Simulation summary

## amorphous SiO2 surface bearing 4.1 OH per square nanometre, etch step (*O)SiF3 + HF(g) → *OH + SiF4(g) (HF breaking the last Si-O back bond; once the site has reacted with 1 HF), starting geometry around one Si atom: Si-F bonds of 1.56, 1.57 and 1.57 Å, Si-O bond of 1.59 Å, in a cell of 1.45 nm²
r²SCAN+rVV10 results
remark: not checked against measurements; one patch of a glass that a learned potential made; one site of one small amorphous model; the surface is metastable, as it has a lower form
E_ads of the reactant prior to reaction (more negative = stronger binding): -0.77 eV
overall reaction energy, separated reactants to separated products: -0.03 eV
minimum ΔE_rxn over the sites sampled (separated reactants → separated products): -0.16 eV
ΔE from separated reactants to adsorbed products, prior to desorption: -0.44 eV
E_des(product): 0.40 eV

## (2×1)-reconstructed Si(100) carrying one H on every dimer atom, etch step H2O2(g) → H2O (near the surface, with no covalent bond to it) + O (on its neighbour Si and the site's own Si), with the surface's Si-Si (the named bond) parted (the first reaction of H2O2 near the Si-Si back bond of (*Si)2Si(OH)2; once the site has reacted with 1 H2O), 1.18 nm² surface cell
HSE06-D3(BJ)//r²SCAN+rVV10 with a ωB97M-V cluster correction results
remark: not checked against measurements
E_ads of the reactant prior to reaction (more negative = stronger binding): -0.55 eV
reaction energy referenced to the separated reactants: -5.90 eV

## m-HfO2(-111) chlorinated to 9.2 Cl per nm², ligand transfer Cl* + HCOOH → HCOO* + HCl, which hands HCOO to a top Hf atom (originally bonded to 4 O and 3 Cl), 1.31 nm² surface cell
HSE06-D3(BJ)//r²SCAN+rVV10 results
remark: not checked against measurements; includes the strain of a crowded layer
E_ads of the reactant prior to reaction (more negative = stronger binding): -0.46 eV

## slab of Ge(110) whose top-layer atoms are each capped with one H, etch step (*Ge)(*GeH)2GeF + HF(g) → (*Ge)(*GeH)GeF2 + *GeH2 (HF breaking the Ge-Ge chain bond), 1.36 nm² surface cell
rev-vdW-DF2//r²SCAN+rVV10 results
remark: not checked against measurements
E_ads = E(surface + reactant) − E(surface) − E(reactant): -0.42 eV
ΔE_rxn from isolated reactants to product: 0.47 eV

## clean β-Ga2O3(010), ligand transfer O* + Hacac → O-H* + acac*, which hands acac to a top Ga atom (originally bonded to 3 O), 1.37 nm² surface cell
r²SCAN+rVV10 results
remark: not checked against measurements; the surface is metastable, as it has a lower form
E_ads of the reactant prior to reaction (more negative = stronger binding): -2.02 eV
reaction energy referenced to the separated reactants: -3.34 eV

## ZnF2(110), ligand transfer F* + Hhfac → hfac* + HF, which hands hfac to a top Zn atom (originally bonded to 5 F), 1.65 nm² surface cell
r²SCAN+rVV10 results
remark: not checked against measurements
E_ads of the reactant prior to reaction (more negative = stronger binding): -1.46 eV
reaction energy ΔE = E(separated products) − E(separated reactants), lowest-energy surface structure found: -0.64 eV

## α-Al2O3(0001) with no adsorbates, reaction SiMe2(NMe2)2 → SiMe2(NMe2)* + NMe2* (dissociative adsorption), 1.37 nm² surface cell
rev-vdW-DF2//r²SCAN+rVV10 results
remark: not checked against measurements
adsorption energy before reaction, E(adsorbed) − E(separated): -2.22 eV
energy of reaction, from isolated reactants to product: -2.40 eV
ΔE_rxn from the separated reactants to the product, at the most favourable site found: -2.72 eV

## adsorbate-free m-WO3(001), ligand transfer O* + NbF5 → O-NbF4* + F*, which hands F to a top W atom (originally bonded to 5 O), 1.08 nm² surface cell
ωB97M-V//r²SCAN+rVV10 results
remark: not checked against measurements
E_ads of the reactant prior to reaction (more negative = stronger binding): -1.56 eV
ΔE (separated reactants → product, best site): -1.04 eV

## H-covered 4H-SiC(0001), reaction AlCH3(g) + H* → AlH(CH3)* (insertion in a surface bond) at a surface Si atom, 0.98 nm² cell
RPBE//r²SCAN+rVV10 results
remark: not checked against measurements
adsorption energy before reaction, E(adsorbed) − E(separated): 0.10 eV
energy of reaction, from isolated reactants to product: -0.80 eV

## AlF3 (amorphous), ligand transfer F* + Hhfac → hfac* + HF, which hands hfac to a top Al atom (originally bonded to 5 F), 1.39 nm² surface cell
rev-vdW-DF2//r²SCAN+rVV10 results
remark: not checked against measurements; one site of one small amorphous model
E_ads of the reactant prior to reaction (more negative = stronger binding): -1.46 eV
ΔE from separated reactants to adsorbed products, prior to desorption: 0.10 eV
reaction energy ΔE = E(separated products) − E(separated reactants), lowest-energy surface structure found: -0.27 eV

## hydroxylated wurtzite ZnO(0001), with 5.6 bridging OH per nm², reaction O-InMe2* + H2O → O-InMe(OH)* + CH4 (co-reactant's ligand exchange; following O-H* + InMe3 → O-InMe2* + CH4; the grafted In is bonded to one O and one OH of the surface), 1.08 nm² cell
rev-vdW-DF2//r²SCAN+rVV10 results
remark: not checked against measurements; the polar slab has an unscreened field
adsorption energy before reaction, E(adsorbed) − E(separated): -1.05 eV
reaction energy ΔE, separated reactants → separated products: -1.21 eV
reaction energy for the lowest-energy site found, between separated reactants and separated products: -1.22 eV
energy of the adsorbed products relative to the separated reactants, before desorption: -1.40 eV
energy required to desorb the gaseous product: 0.19 eV

## clean GaN(10-10), reaction N2H4(g) → NH2* + NH2* (dissociative adsorption; NH2 goes to the Ga atom and NH2 to the N atom) at two top atoms that surface each other across a trough (bare Ga and bare N), 1.32 nm² cell
HSE06-D3(BJ)//r²SCAN+rVV10 results
remark: not checked against measurements
adsorption energy before reaction, E(adsorbed) − E(separated): -2.11 eV
energy of reaction, from isolated reactants to product: -1.59 eV

## hydrogen-passivated (2×1) reconstruction of the silicon (001) surface, outside the reaction site, reaction Ge2H6(g) → GeH3* + GeH3* (dissociative adsorption; GeH3 goes to the Si atom and GeH3 to the Ge atom) at the two atoms of one dimer (bare Si and bare Ge), 2.36 nm² surface cell
HSE06-D3(BJ)//r²SCAN+rVV10 results
remark: not checked against measurements
adsorption energy before reaction, E(adsorbed) − E(separated): -0.70 eV
ΔE_rxn from the separated reactants to the product, at the most favourable site found: -2.64 eV

## clean Si(001)-2×1 with one Ga atom at the nearest top-layer site of the same type, not bonded to the site, reaction PH3(g) → PH2* + H* (dissociative adsorption) at the two atoms of one dimer (bare Si and bare Si), 2.36 nm² surface cell
RPBE//r²SCAN+rVV10 results
remark: not checked against measurements; the adsorbed state is at another site
adsorption energy before reaction, E(adsorbed) − E(separated): -0.71 eV

## β-Si3N4(0001) with 6.0 NH2 and 6.0 NH per nm², reaction N-WF5* + NH3 → N-WF4(NH2)* + HF (co-reactant's ligand exchange; following N-H* + WF6 → N-WF5* + HF; the grafted W is bonded to one N of the surface; one surface proton has also moved), 1.50 nm² cell
RPBE//r²SCAN+rVV10 results
remark: not checked against measurements
adsorption energy before reaction, E(adsorbed) − E(separated): 0.07 eV
reaction energy ΔE, separated reactants → separated products: 0.85 eV
reaction energy for the lowest-energy site found, between separated reactants and separated products: 0.95 eV
energy of the adsorbed products relative to the separated reactants, before desorption: 0.63 eV
energy required to desorb the gaseous product: 0.21 eV

## F-covered bixbyite In2O3(111) with 3.4 F atoms per nm², ligand transfer F* + AlCl(CH3)2 → CH3* + AlFCl(CH3), which hands CH3 to a top In atom (originally bonded to 3 O and 3 F), 1.78 nm² surface cell
HSE06-D3(BJ)//r²SCAN+rVV10 results
remark: not checked against measurements
E_ads of the reactant prior to reaction (more negative = stronger binding): -2.46 eV
overall reaction energy, separated reactants to separated products: -0.03 eV
ΔE from separated reactants to adsorbed products, prior to desorption: -3.14 eV
E_des(product): 3.11 eV